Calculated properties

r2SCAN+rVV10 gives the reaction Se-Se + H2O → Se-OH + H-Se of one molecule with one Se-Se bond in a-As$_{2}$Se$_{3}$ (at one 2.31 Å bond picked as typical, with the attacked Se bonded to 1 Se and 1 As, and the leaving Se to 1 Se and 1 As at an angle of 103° to the bond, in the product) (remark: a learned potential made the glass) a d(Se_attacked–Se_leaving) of 3.62 Å, a Se–O distance (attacked atom to the molecule's O) of 1.82 Å, a distance between the attacking molecule's oxygen and the transferring hydrogen of 2.63 Å and a distance between the leaving-group selenium and the transferring hydrogen of 1.53 Å.